Computed values

Task: estimate the DFT-PBEsol result for Sn$_2$GeSi (P2$_1$/m).
Answer: shear modulus (VRH average) 32.38 GPa, Young's modulus (Voigt–Reuss–Hill average) 81.37 GPa, ν (Hill average) 0.257, Vickers hardness (empirical model) 4.889 GPa, longitudinal wave velocity of the polycrystalline aggregate 4.411 km s⁻¹ and transverse wave speed c$_T$ in a polycrystalline solid 2.524 km s⁻¹

Q: What does hybrid DFT (HSE06) give for a (100) surface slab of Ru$_2$TaGe (about 8 Å thick (on the ordered crystal's own axes))?
A: The work function φ is 4.62 eV.

Q: What does hybrid DFT (HSE06) give for a neutral magnesium vacancy defect in AgAuMgBa (R3m) (32-atom cell)?
A: The density of states within about 0.4 eV of the Fermi energy is 0.421 states/eV per atom.

Q: What does hybrid DFT (HSE06) give for SrPbBa$_2$O$_4$ (Cmmm)?
A: The electron band mass is 0.56 m_e.

Q: What does DFT-PBEsol give for a (010) surface slab of Cd$_4$MgSe$_5$ (about 9 Å thick ({110} on the underlying cubic axes), with S for the outermost Se)?
A: The calculated electronic band gap is 1.63 eV.

Task: estimate the DFT (r2SCAN) result for a platinum substitutional on aluminum (6-fold site) in δ-Ni$_2$Al$_3$ (1 in 18).
Answer: unit-cell parameter a 4.024 Å, unit cell dimension c 4.860 Å, mean distance between the dopant and its 6 nearest neighbours 2.524 Å and volume change per atom 0.858 %

Q: What does r²SCAN+SOC give for the (11-20) facet of Au$_4$LaBa (P6/mmm) (4.8 Å film)?
A: The work function φ is 3.89 eV.

Q: What does hybrid DFT (HSE06) give for a germanium substitutional on cadmium in stannite-type SnCdCu$_2$Te$_4$ (1 in 4) (remark: doubtful: the result may have an error that comes from the set-up or the analysis)?
A: The calculated largest energy gap near the Fermi level is 0.222 eV and the calculated ε(lowest unoccupied) − ε(highest occupied) is 0.222 eV.